DFT results

We ran RPBE on NbAl₃ (space group I4/mmm) (D0₂₂ type, tensile loading along [001] superimposed on 2 GPa hydrostatic tension held fixed, remaining stresses relaxed, stress and strain referred to the hydrostatically stretched state) and found that its true stress at 15% tensile strain is 23.3 GPa.
When an ordered substitutional alloy with Rh occupying 1/16 of the Ru sites in Ru (space group P6₃/mmc) (Ru₁₅Rh (P6̄m2), uncharged cell, stretched in the [0001] direction with all other strains free to relax) is calculated with PBEsol, the true stress at 1% tensile strain is 5.86 GPa, the true stress at 2.5% tensile strain is 14.1 GPa, the true stress at 5% tensile strain is 26.5 GPa, the true stress at 7.5% tensile strain is 36.8 GPa, the true stress at 8.8% tensile strain is 40.8 GPa and the true stress at 10% tensile strain is 43.1 GPa.